Bi2Au4Ba3 (C2/m, no. 12) was studied in r2SCAN+rVV10, where its Re(ε) at 633 nm equals 8.2 and its imaginary dielectric function ε2(633 nm) equals 16.